{"formula": "Ra₂BiO₃I", "sg": "R-3", "xc": "r²SCAN+rVV10", "formation energy from the elements [eV/atom]": -2.2}
{"formula": "LiGe", "sg": "P2/m", "xc": "r2SCAN", "formation energy from the elements [eV/atom]": -0.3}
{"formula": "Mn₂TiO₆", "sg": "Pm", "xc": "r²SCAN+rVV10", "formation energy from the elements [eV/atom]": -2.5}
{"formula": "CsTiCl₃", "sg": "P-6m2", "measured": "CsTiCl3 (P63/mmc): formation enthalpy = -245.7 kcal/mol", "xc": "PBE", "formation energy from the elements [eV/atom]": -1.8}
{"formula": "rhombohedral Pb₂ScNbO₆", "sg": "R3m", "xc": "r²SCAN+rVV10", "formation energy from the elements [eV/atom]": -2.6}
{"formula": "τ-MnAl", "sg": "P4/mmm", "measured": "MnAl (phase not stated): formation enthalpy = -43.4 kJ/mol", "xc": "PBE", "formation energy from the elements [eV/atom]": -0.2}
{"formula": "MnAsO₂F", "sg": "Pmn2₁", "xc": "r²SCAN+U", "formation energy from the elements [eV/atom]": -1.9}
{"formula": "Na2PS3", "sg": "C2/m", "xc": "r2SCAN", "formation energy from the elements [eV/atom]": -1.0}
{"formula": "CsCd₂AlTe₄", "sg": "P2", "xc": "r2SCAN", "formation energy from the elements [eV/atom]": -0.7}
{"formula": "Y2SbAs", "sg": "P63/mmc", "xc": "r²SCAN+rVV10", "formation energy from the elements [eV/atom]": -1.6}
{"formula": "CaAgBr3", "sg": "P-3m1", "xc": "optB86b-vdW", "formation energy from the elements [eV/atom]": -1.4}
{"formula": "CsFe2(PO4)2", "sg": "I-42m", "xc": "r2SCAN", "formation energy from the elements [eV/atom]": -2.1}
{"formula": "FeCoAl", "sg": "P-3m1", "xc": "r2SCAN", "formation energy from the elements [eV/atom]": -0.3}
{"formula": "K₃Cr₄O₁₂", "sg": "R3", "xc": "r²SCAN+U", "formation energy from the elements [eV/atom]": -2.0}
{"formula": "TlVF₃", "sg": "P6₃/mmc", "xc": "r²SCAN+rVV10", "formation energy from the elements [eV/atom]": -2.6}
{"formula": "Co3Sn2S2", "sg": "R-3m", "xc": "r2SCAN", "formation energy from the elements [eV/atom]": -0.3}
{"formula": "Eu₂GeSe₄", "sg": "P2₁", "xc": "r2SCAN", "formation energy from the elements [eV/atom]": -1.5}
{"formula": "AgAcO₂", "sg": "R-3m", "xc": "r2SCAN", "formation energy from the elements [eV/atom]": -2.3}
{"formula": "KLaF₄", "sg": "P3", "case": "spin-unpolarized", "xc": "PBE", "formation energy from the elements [eV/atom]": -3.7}
{"formula": "LaSb5O12", "sg": "R-3m", "xc": "r2SCAN", "formation energy from the elements [eV/atom]": -1.9}
{"formula": "W₆FeP₂", "sg": "P-4m2", "xc": "r2SCAN", "formation energy from the elements [eV/atom]": -0.1}
{"formula": "CaF₂", "sg": "P4₂/mnm", "case": "spin-unpolarized", "measured": "CaF2 (fluorite, Fm-3m): formation enthalpy = -1219.6 kJ/mol (298.15 K)", "xc": "r2SCAN", "formation energy from the elements [eV/atom]": -4.2}
{"formula": "YPt₂Be₂", "sg": "I4/mmm", "xc": "r2SCAN", "formation energy from the elements [eV/atom]": -0.9}
{"formula": "PaMo₆S₈", "sg": "R-3", "xc": "r2SCAN", "formation energy from the elements [eV/atom]": -1.0}
{"formula": "Cr3O8", "sg": "Pnnm", "xc": "r²SCAN+U", "formation energy from the elements [eV/atom]": -1.7}
{"formula": "BaNi₂Sn₂", "sg": "P4/nmm", "case": "spin-unpolarized", "xc": "r2SCAN", "formation energy from the elements [eV/atom]": -0.4}
{"formula": "FeMoCl₆", "sg": "P2", "xc": "r²SCAN+U+rVV10", "formation energy from the elements [eV/atom]": -1.1}
{"formula": "LaIrSi", "sg": "P63/mmc", "xc": "PBE", "formation energy from the elements [eV/atom]": -0.9}
{"formula": "YNiB₄", "sg": "I4/mmm", "xc": "r2SCAN", "formation energy from the elements [eV/atom]": -0.6}
{"formula": "Mn₂RhGe", "sg": "F-43m", "xc": "r2SCAN", "formation energy from the elements [eV/atom]": -0.3}
{"formula": "Ca₂VTcO₆", "sg": "P2₁/c", "xc": "r²SCAN+U", "formation energy from the elements [eV/atom]": -2.7}
{"formula": "Au₂Al", "sg": "Pnma", "measured": "Au2Al (γ): formation enthalpy = -104.7 kJ/mol, or -0.3617 eV/atom", "xc": "r2SCAN", "formation energy from the elements [eV/atom]": -0.3}